Compound & Space group & Functional & Mean fractional phonon linewidth at T = 300 K from r²SCAN Boltzmann transport calculations [%] \\
\hline
PrGaTe2 & P21/m & Boltzmann equation in r2SCAN & 9.53 \\
pyrochlore Dy$_{2}$Zr$_{2}$O$_{7}$ & - & Boltzmann equation in r2SCAN & 18.51 \\
BaAg$_{2}$GeTe$_{4}$ & #23 & Boltzmann equation in r2SCAN+rVV10 & 38.95 \\
BaSnI$_{4}$ & #13 & Boltzmann equation in r2SCAN & 8.35 \\